Calculated properties

ZnGaInO4 (space group P2/m), F(i)–F(i) pair, Ga and Zn ordered in rows, charge -1, spin 1/2, about Cs symmetry, nucleus: Zn with 6 O at 2.00 to 2.29 Å, 2.24 Å from the atom with the most spin / DD-PBE0 on HSE06 geometries (remark: this charge is never the stable one; the isotropic part lacks core polarization) / isotropic ⁶⁷Zn hyperfine coupling a: -21.3 MHz / axial ⁶⁷Zn hyperfine coupling b (A∥ = a + 2b): -1.58 MHz
wurtzite ZnO, V(O)–V(Zn) pair, charge +2, spin 1, about Cs symmetry, nucleus: Zn with 4 O at 1.90 to 2.00 Å, 4.69 Å from the atom with the most spin / PBEsol on HSE06 geometries (remark: the isotropic part lacks core polarization) / isotropic ⁶⁷Zn hyperfine coupling a: -3.17 MHz / axial ⁶⁷Zn hyperfine coupling b (A∥ = a + 2b): 0.82 MHz